Crystal & Case & Theory & Remark & ¹⁷⁷Hf HFC principal value Aii (lowest in magnitude) [MHz] & Intermediate-magnitude principal value of the ¹⁷⁷Hf hyperfine tensor [MHz] & Principal component of A(¹⁷⁷Hf) with the largest absolute value [MHz] \\
\hline
monoclinic HfO₂ & substitutional Ca impurity at the Hf site (Ca_{Hf}), charge -1, spin 1/2, about C1 symmetry, nucleus: Hf with 7 O at 2.04 to 2.20 Å, 2.09 Å from the atom with the most spin & DFT-HSE06 & this charge is never the stable one; the isotropic part lacks core polarization & -20.2 & -21.4 & -23.2 \\